First-principles data

AgTlGeCl6 [P312, #149] by r²SCAN+SOC → formation energy -0.90 eV per atom
TiNbWAl9 [Fmm2] by DFT-PBEsol → formation energy -0.34 eV per atom
SrPt3Si2 [P6/mmm, #191] by revTPSS → formation energy -0.84 eV per atom
HfCo3B [Pm-3m, #221] by BEEF-vdW → formation energy -0.42 eV per atom
TaHf2W3 [P4/mmm, #123] by DFT (LDA) → formation energy 0.06 eV per atom
Rb2VF4 [I4/mmm, #139] by r²SCAN+D3(BJ) → formation energy -3.07 eV per atom
Cd2Ge [Fm-3m] by DFT-HSE06 → formation energy 0.09 eV per atom
Ru2RhPt [P2/m, #10] by DFT (LDA) → formation energy 0.06 eV per atom
Y2Ga2AlN5 [R3m, #160] by DFT-r2SCAN → formation energy -1.02 eV per atom
MgSc3Cu2 [P4/mmm, #123] by SCAN → formation energy -0.26 eV per atom
ScMoC2 [P63/mmc, #194] by DFT-PBEsol → formation energy -0.46 eV per atom
La2CdSi [Fm-3m, #225] by DFT-HSE06 (remark: doubtful: it includes the strain energy of another functional's geometry) → formation energy -0.47 eV per atom
MgIrPtZn [F-43m, #216] by SCAN → formation energy -0.54 eV per atom
Mg4Cu2SnGe [P-6m2, #187] by DFT-PBEsol → formation energy -0.05 eV per atom
MgWS4 [C2/c, #15] by rVV10 → formation energy -0.82 eV per atom
AuCu2PS4 [I-42m, #121] by DFT-PBEsol → formation energy -0.22 eV per atom
CsBaCO3F [P-6m2, #187] by SevenNet-l3i5 (machine-learned potential) → formation energy -2.43 eV per atom
Mn2RuAl3 [P4/mmm, #123] by DFT-HSE06 (remark: doubtful) → formation energy -0.42 eV per atom
CaZnCuGe2 [I-4m2, #119] by DFT-PBEsol → formation energy -0.41 eV per atom
ordered SrSe1.5S1.5 [P1, #1] by DFT-r2SCAN → formation energy -1.19 eV per atom
Cs2Zn2SnTe4 [C2/m, #12] by PET-OMAD-S (machine-learned potential) → formation energy -0.64 eV per atom
ordered LiMg0.5Cd0.5 [Fm-3m, #225] by DFT (LDA) → formation energy -0.21 eV per atom
cubic indium digermanate by DFT-HSE06 → formation energy -1.66 eV per atom
Ga4Al4NAs7 [R3m, #160] by DFT-r2SCAN → formation energy -0.45 eV per atom
TiIr2In [P4/mmm] by rMS-RPBEl → formation energy -0.48 eV per atom
Zr6CN5 [P-31m, #162] by DFT (LDA) → formation energy -1.92 eV per atom
Cs4Ba3SrBi4 [I-42m, #121] by PET-OMAD-S (machine-learned potential) → formation energy -0.71 eV per atom
VMo [Cmmm, #65] by PET-OMAD-S (machine-learned potential) → formation energy -0.11 eV per atom
Bi2Sb2S3Te3 [R-3m] by optB88-vdW (remark: doubtful: it includes the strain energy of another functional's geometry) → formation energy -0.30 eV per atom
VPb2Cl6 [C2/m, #12] by rMS-RPBEl (remark: doubtful: it includes the strain energy of another functional's geometry) → formation energy -1.05 eV per atom
RhCu8 [I4/mmm] by BEEF-vdW → formation energy 0.00 eV per atom
In2SnTe [I-42d] by N12 → formation energy -0.05 eV per atom